First-principles data

Formula, System, Theory, Remark, Result
α-cristobalite SiO2(101) surface with 4.9 single silanol groups per nm², "C atom (in C3H9O3Si; bonded to 2 H, O and Si) of the adsorbed product of the step O-SiMe3* + O3 → O-SiMe2(CH2-OOOH)* (earlier: SiMe3(NMe2) binds at O-H and loses NMe2 as HNMe2), coverage 0.61 × 10¹⁴ cm⁻²", r²SCAN on r²SCAN+rVV10 geometries, the product may have lower forms, "ground-state Bader charge of C -0.17 e; final-state partial charge on C from Bader analysis, including the charge of the core hole -0.82 e; ΔN_Bader of the adsorbate (core-hole state minus ground state, overestimates charge transfer) 0.08"
"Ru(0001)-p(2×2)-O (θ = 1/4, hcp sites)", "C atom (bonded to H, 2 C and Ru; one of 5 alike) of intact adsorbed (2,4-dimethylpentadienyl)(ethylcyclopentadienyl)ruthenium, coverage 0.99 × 10¹⁴ cm⁻²", r²SCAN on r²SCAN+rVV10 geometries, -, "ground-state Bader charge of C -0.12 e; final-state partial charge on C from Bader analysis, including the charge of the core hole -1.20 e; ΔN_Bader of the adsorbate (core-hole state minus ground state, overestimates charge transfer) 0.61; initial-state ΔBE(C 1s) range across like atoms (max − min) 0.29 eV"
amorphous HfO2 with 6.7 OH groups/nm², "C atom (bonded to 3 H and Al; C-Al 1.96 Å) of intact adsorbed AlMe3, coverage 0.84 × 10¹⁴ cm⁻²", r²SCAN on r²SCAN+rVV10 geometries, "one small patch, and a learned potential made the glass; a bond of the surface opens", "ground-state Bader charge of C -0.70 e; final-state partial charge on C from Bader analysis, including the charge of the core hole -1.34 e; ΔN_Bader of the adsorbate (core-hole state minus ground state, overestimates charge transfer) 0.08"
Mo(110) slab with a p(2×1) array of O adatoms in threefold-coordinated hollows (½ monolayer), "C atom (bonded to 3 H and In; C-In 2.22 Å) of intact adsorbed InMe3, coverage 0.89 × 10¹⁴ cm⁻²", r²SCAN on r²SCAN+rVV10 geometries, "at best metastable, as a reacted form is lower", "ground-state Bader charge of C -0.34 e; final-state partial charge on C from Bader analysis, including the charge of the core hole -1.21 e; ΔN_Bader of the adsorbate (core-hole state minus ground state, overestimates charge transfer) 0.32"